HSE06 on r2SCAN geometries predicts that an O atom (neighbours In at 2.06 Å (which has 4 O), In at 2.16 Å (5 O), Zn at 2.16 Å (4 O), In at 2.34 Å (6 O); 2.42 Å from the defect) at an O vacancy (charge +2; the missing O was bonded to 2 In and 2 Zn; nearest metals Zn at 1.9 Å, Zn at 2.3 Å, In at 2.3 Å, In at 3.0 Å and Zn at 3.3 Å) in low-density a-InGaZnO₄ (ρ = 4.75 g/cm³) (remark: such values missed their lab check; a learned potential made the glass; the structure isn't a minimum in HSE06; includes a lasting rearrangement of the glass) has a ¹⁷O quadrupolar coupling constant C_Q of 1.95 MHz and an electric field gradient asymmetry parameter of 0.51.